First-principles data

aluminum fluoride (AlF$_3$), Al recoil, 176-atom α-AlF$_3$ supercell at 0 K, 6-fold F-coordinated recoil atom, v ∥ [-0.73 1 -0.27 0.68], 43° to the nearest bond, b = 0.8 Å for the F atom 3.6 Å ahead, one trajectory, T$_{recoil}$ = 29.7 eV | r2SCAN molecular dynamics | potential energy relative to the perfect crystal at 36.16 fs 15.33 eV | potential energy relative to the perfect crystal at 53.35 fs 20.72 eV | potential energy relative to the perfect crystal at 80.09 fs 21.26 eV | potential energy relative to the perfect crystal at 123.17 fs 17.37 eV | potential energy relative to the perfect crystal at 181.71 fs 16.16 eV | potential energy relative to the perfect crystal at 272.7 fs 13.90 eV
disilicon dinitride oxide (Si$_2$N$_2$O), O recoil, sinoite (c < b < a), bonded to 2 Si, 200-atom model, 0 K, kick ~3° from [010], 74° from aiming at a bonded neighbour, trajectory line 1.6 Å from the Si atom 0.4 Å ahead, 18.8 eV knock-on, one trajectory | RPBE on r2SCAN geometries (remark: not checked against measurements) | highest potential energy of any trajectory frame, referenced to the ideal crystal 13.53 eV
MoS2, recoiling S atom, 2H polytype, bonded to 3 Mo, 150-atom cell at 0 K, at r2SCAN+rVV10's lattice, kicked along [-1 0.24 0.76 0.03], 38° from pointing at a bonded neighbour, on a line that passes 0.9 Å from the S atom 3.0 Å ahead, one trajectory after a recoil of 18.8 eV | r2SCAN molecular dynamics | potential energy relative to the perfect crystal at 39.61 fs 9.38 eV | potential energy relative to the perfect crystal at 58.82 fs 14.12 eV | potential energy relative to the perfect crystal at 91.04 fs 13.64 eV | potential energy relative to the perfect crystal at 134.41 fs 11.19 eV | potential energy relative to the perfect crystal at 200.41 fs 13.41 eV | potential energy relative to the perfect crystal at 295.38 fs 11.56 eV
aluminum antimonide (AlSb) in #216, Al recoil, one 9.95 eV recoil event along [0.27 -0.77 1] in a 144-atom cell at 0 K, 4-fold coordinated by Sb, launched 48° from the vector to a bonded neighbour, initial line of flight passing 1.1 Å from the Al atom 4.2 Å ahead | PBEsol on r2SCAN geometries (remark: not checked against measurements) | highest potential energy of any trajectory frame, referenced to the ideal crystal 6.98 eV